Computed values

Hf₄CuC₂ (#63) by r2SCAN meta-GGA -> mean Bader basin volume (Hf) 14.2 Å³, mean Bader basin volume (Cu) 21.7 Å³, mean Bader basin volume (C) 14.5 Å³
La₆Ag₃Au (#11) by r2SCAN meta-GGA -> mean Bader basin volume (La) 27.4 Å³, mean Bader basin volume (Ag) 32.2 Å³, mean Bader basin volume (Au) 36.9 Å³
uvarovite garnet Ca₃Cr₂Si₃O₁₂ by r²SCAN+U -> mean Bader basin volume (Ca) 11.0 Å³, mean Bader basin volume (Cr) 7.7 Å³, mean Bader basin volume (Si) 2.9 Å³, mean Bader basin volume (O) 13.3 Å³
Na₃In₃GeI₈ (#166) by r²SCAN+rVV10 -> mean Bader basin volume (Na) 10.1 Å³, mean Bader basin volume (In) 32.5 Å³, mean Bader basin volume (Ge) 20.1 Å³, mean Bader basin volume (I) 51.3 Å³
Y₄SnTe₃ (#139) by r²SCAN+rVV10 -> mean Bader basin volume (Y) 17.3 Å³, mean Bader basin volume (Sn) 42.7 Å³, mean Bader basin volume (Te) 40.8 Å³
BaCuZnSn₂ (#119) by r2SCAN meta-GGA -> mean Bader basin volume (Ba) 27.3 Å³, mean Bader basin volume (Cu) 18.8 Å³, mean Bader basin volume (Zn) 18.7 Å³, mean Bader basin volume (Sn) 29.5 Å³
Ca5Ir2 (C2/c) by r2SCAN meta-GGA -> mean Bader basin volume (Ca) 17.2 Å³, mean Bader basin volume (Ir) 52.7 Å³
Cs2ZnTiS4 (Fddd) by r²SCAN+rVV10 -> mean Bader basin volume (Cs) 38.6 Å³, mean Bader basin volume (Zn) 13.2 Å³, mean Bader basin volume (Ti) 9.9 Å³, mean Bader basin volume (S) 35.5 Å³
Sc₅Sb₄Te (#87) by r²SCAN+rVV10 -> mean Bader basin volume (Sc) 12.2 Å³, mean Bader basin volume (Sb) 38.2 Å³, mean Bader basin volume (Te) 37.5 Å³
Pd₄Ag₃Au₂ (#12) by r2SCAN meta-GGA -> mean Bader basin volume (Pd) 16.0 Å³, mean Bader basin volume (Ag) 15.2 Å³, mean Bader basin volume (Au) 18.0 Å³
Na₂Cd₂O₃ (#14) by r2SCAN meta-GGA -> mean Bader basin volume (Na) 8.9 Å³, mean Bader basin volume (Cd) 19.0 Å³, mean Bader basin volume (O) 17.0 Å³
Pt₂AuS₄ (#10) by r2SCAN meta-GGA -> mean Bader basin volume (Pt) 16.9 Å³, mean Bader basin volume (Au) 22.8 Å³, mean Bader basin volume (S) 19.6 Å³
C₂₄H₃₀F₈N₂O₆ (#2) by r²SCAN+rVV10 -> mean Bader basin volume (C) 8.0 Å³, mean Bader basin volume (H) 6.1 Å³, mean Bader basin volume (O) 13.0 Å³, mean Bader basin volume (N) 16.3 Å³, mean Bader basin volume (F) 15.4 Å³
Ni₂RhGe (#69) by r2SCAN meta-GGA -> mean Bader basin volume (Ni) 10.8 Å³, mean Bader basin volume (Rh) 14.8 Å³, mean Bader basin volume (Ge) 12.2 Å³
MgZnW₂N₄ (#164) by r2SCAN meta-GGA -> mean Bader basin volume (Mg) 4.4 Å³, mean Bader basin volume (Zn) 8.3 Å³, mean Bader basin volume (W) 10.8 Å³, mean Bader basin volume (N) 10.9 Å³
barium tetrachloroaluminate (BaAl₂Cl₈) (#13) by r²SCAN+rVV10 -> mean Bader basin volume (Ba) 26.4 Å³, mean Bader basin volume (Al) 4.5 Å³, mean Bader basin volume (Cl) 34.7 Å³
CaBi₂B₄O₁₀ (#2) by r2SCAN meta-GGA -> mean Bader basin volume (Ca) 12.1 Å³, mean Bader basin volume (Bi) 18.8 Å³, mean Bader basin volume (B) 1.5 Å³, mean Bader basin volume (O) 14.6 Å³
C₁₁H₁₂Au₂Cl₈N₂ (#46) by r²SCAN+rVV10 -> mean Bader basin volume (N) 11.1 Å³, mean Bader basin volume (H) 5.4 Å³, mean Bader basin volume (Au) 20.5 Å³, mean Bader basin volume (C) 10.4 Å³, mean Bader basin volume (Cl) 30.3 Å³
AuOsBr₆ (#12) by r²SCAN+rVV10 -> mean Bader basin volume (Au) 22.0 Å³, mean Bader basin volume (Os) 15.4 Å³, mean Bader basin volume (Br) 31.8 Å³
ScZr2Ru5Si2 (P4/mbm) by r2SCAN meta-GGA -> mean Bader basin volume (Sc) 9.8 Å³, mean Bader basin volume (Zr) 13.5 Å³, mean Bader basin volume (Ru) 19.9 Å³, mean Bader basin volume (Si) 9.7 Å³
CaPbInCl₅ (#15) by r²SCAN+rVV10 -> mean Bader basin volume (Ca) 13.4 Å³, mean Bader basin volume (Pb) 24.7 Å³, mean Bader basin volume (In) 32.9 Å³, mean Bader basin volume (Cl) 33.8 Å³
AgCrTiS₄ (#3) by r2SCAN meta-GGA -> mean Bader basin volume (Ag) 18.4 Å³, mean Bader basin volume (Cr) 9.5 Å³, mean Bader basin volume (Ti) 8.8 Å³, mean Bader basin volume (S) 24.3 Å³
Bi₂CoO₅ (#15) by r²SCAN+U -> mean Bader basin volume (Bi) 18.1 Å³, mean Bader basin volume (Co) 10.1 Å³, mean Bader basin volume (O) 15.4 Å³
C₁₅H₁₈N₂O₂ (#1) by r²SCAN+rVV10 -> mean Bader basin volume (C) 9.3 Å³, mean Bader basin volume (H) 6.2 Å³, mean Bader basin volume (O) 16.6 Å³, mean Bader basin volume (N) 13.2 Å³
YAgSn₂ (#123) by r2SCAN meta-GGA -> mean Bader basin volume (Y) 16.3 Å³, mean Bader basin volume (Ag) 22.4 Å³, mean Bader basin volume (Sn) 27.6 Å³
PrRuSi (#129) by r2SCAN meta-GGA -> mean Bader basin volume (Pr) 24.4 Å³, mean Bader basin volume (Ru) 18.7 Å³, mean Bader basin volume (Si) 19.9 Å³
Ca4Cu3Si (Pmm2) by r2SCAN meta-GGA -> mean Bader basin volume (Ca) 16.3 Å³, mean Bader basin volume (Cu) 30.8 Å³, mean Bader basin volume (Si) 34.1 Å³
ScHf₂Rh₃ (#123) by r2SCAN meta-GGA -> mean Bader basin volume (Sc) 10.5 Å³, mean Bader basin volume (Hf) 13.1 Å³, mean Bader basin volume (Rh) 21.9 Å³
NiIrZnIn (#216) by r2SCAN meta-GGA -> mean Bader basin volume (Ni) 12.5 Å³, mean Bader basin volume (Ir) 20.2 Å³, mean Bader basin volume (Zn) 11.3 Å³, mean Bader basin volume (In) 14.0 Å³
Ba₃PtZn₃ (#12) by r2SCAN meta-GGA -> mean Bader basin volume (Ba) 31.9 Å³, mean Bader basin volume (Pt) 30.6 Å³, mean Bader basin volume (Zn) 29.2 Å³
NaBiWMoO₈ (#82) by r2SCAN meta-GGA -> mean Bader basin volume (Na) 8.2 Å³, mean Bader basin volume (Bi) 16.4 Å³, mean Bader basin volume (W) 10.1 Å³, mean Bader basin volume (Mo) 9.7 Å³, mean Bader basin volume (O) 14.3 Å³
SrPt₄Sn₁₂ (#204) by r2SCAN meta-GGA -> mean Bader basin volume (Sr) 20.9 Å³, mean Bader basin volume (Pt) 25.5 Å³, mean Bader basin volume (Sn) 25.3 Å³